DFT results

formula  space group  case  experimental value  theory  result
Ta4TiZr3Si4  I4mm, #107  -  -  PET-OMat-S (machine-learned potential)  highest zone-centre vibration of the computed cell 356.2 cm⁻¹; energy of mixing from ZrTaSi and TiTaSi in the P4/nmm structure 10.25 meV/atom
θ-Al2O3  C2/m  at 6 GPa  Al2O3 (alumina) at ambient pressure: thermal conductivity 30 W/(m K) (ceramic, 298 K)  r2SCAN  lowest optical phonon at the zone centre (negative if imaginary) 198.8 cm⁻¹; mean lattice thermal conductivity at 300 K 47.44 W/(m K); mean lattice thermal conductivity at 300 K with a single isotope of each element 47.53 W/(m K)
LaBiO2Se  P21/m  -  -  MACE-MPA-0 (machine-learned potential)  lowest optical phonon at the zone centre (negative if imaginary) 54.02 cm⁻¹
Hf4Si3Ge  Pm, #6  -  -  PBEsol  density of states within about 0.4 eV of the Fermi level 0.269 states/eV per atom; shear modulus (Hill average) 95.07 GPa; Young's modulus (Hill average) 236.8 GPa; highest zone-centre vibration of the computed cell 408.5 cm⁻¹; energy of mixing from HfGe and HfSi in the Pnma structure 4.632 meV/atom; Poisson's ratio (Hill average) 0.245